{"compound": "S1 Te1 W1", "system": "two-dimensional crystal, bilayer, one layer rotated by 180°, S directly above Te", "method": "LDA", "remark": "doubtful", "ionization potential [eV]": 3.42}
{"compound": "BN", "system": "sheet, two layers, parallel, N over N", "method": "rev-vdW-DF2", "ionization potential [eV]": 5.83}
{"compound": "S2 Sn1", "system": "two-dimensional crystal", "method": "r2SCAN+D3(BJ)", "ionization potential [eV]": 7.08}
{"compound": "Bi2S3", "system": "sheet, two layers, parallel, S over S", "method": "SCAN", "ionization potential [eV]": 6.51}